OsMnSi₂ [P2₁, no. 4] was studied in mTASK, where its computed E_gap equals 0.0 eV.

Within r²SCAN, Ru₇Fe [Fm-3m, no. 225] (in the unit cell of TiRu₇) is found to have a N(E) within ~0.2 eV of EF of 0.981 states/eV per atom, a spin polarisation of the electronic states near the Fermi level of -0.30 % and a largest local magnetic moment (spin contribution) of 2.851 μ_B.

Within AM05+U, Cs2Tl2NiPdSe4 [Pmm2] is found to have a computed E_gap of 0.3 eV.

Ga₂Cu₃Ti₅ [P3m1, no. 156] was studied in GGA-PBEsol, where its magnetization M equals 0.0 Bohr magnetons per atom.

Within HSE12s, IrBaO₂ [Cmcm, no. 63] (ε_biax = -1% in the (010) plane) is found to have a N(E) within ~0.2 eV of EF of 0.354 states/eV per atom, a strain energy Es of 1.987 meV atom⁻¹ and a ⟨σ∥⟩ (tension positive) of -1.948 GPa.

CoTaSi [R-3m, no. 166] was studied in r²SCAN, where its V/N equals 15 A^3/atom.

AlLaPAs [Cm, no. 8] was studied in WC (remark: doubtful: it includes the strain energy of another functional's geometry), where its formation enthalpy equals -0.8 eV atom⁻¹.

BiTi₂Sc₂Sb [I4mm, no. 107] was studied in TPSS, where its computed E_gap equals 0.0 eV.